According to DFT (r2SCAN), rhombohedral Ti2Si5C7 (space group No. 160) has a cell length a of 3.142 Å and a unit-cell parameter c of 54.59 Å.

According to DFT (r2SCAN), the point defect Ge_{In} (site 3 of 3) in triclinic Cu4In3AlSe8 (space group No. 1) (1/6 substitution) has a cell length a of 5.736 Å, a lattice parameter b of 7.036 Å, a unit-cell parameter c of 10.78 Å, a ⟨dNN⟩ (dopant site, 4-fold coordination) of 2.572 Å and a relative change in mean atomic volume of -0.304 %.

According to DFT (r2SCAN), tetragonal LaYGa2 (space group No. 123) has a cell length a of 3.671 Å and a unit-cell parameter c of 7.318 Å.

According to DFT (r2SCAN), tetragonal TiW2Re4 (space group No. 107) has a cell length a of 3.103 Å, a unit-cell parameter c of 22.17 Å, a volumetric mass density of 18.05 g cm⁻³, an average nearest-neighbor distance ⟨dNN⟩ of 2.667 Å and a mean nearest-neighbour (NN) distance of titanium for a coordination number of 8 of 2.714 Å.